When an additional atom of aluminum in Si3Ti5 [P6_3/mcm, #193] (in a Si site, the original Si pushed off it) is calculated with DFT (r2SCAN), the local magnetic moment on Al is 0 μB, the defect relaxation volume is 16.6 Å^3, the minimum Al-Ti distance is 2.65 Å and the minimum Al-Si distance is 2.92 Å.